According to MACE-MPA-0 (machine-learned potential), ordered Hf0.25Zr0.75O2 [Amm2, orthorhombic] has an E_f of -3.54 eV/atom. At the LAK level, AlBNP [Pmm2, orthorhombic] (remark: doubtful: it includes the strain energy of another functional's geometry) shows an E_f of -0.34 eV/atom. At the MACE-MPA-0 (machine-learned potential) level, Zn2CdMgO4 [Pm, monoclinic] shows an E_f of -1.74 eV/atom. According to DFT (PBEsol), MgKAs [P4/nmm, tetragonal] has an E_f of -0.68 eV/atom.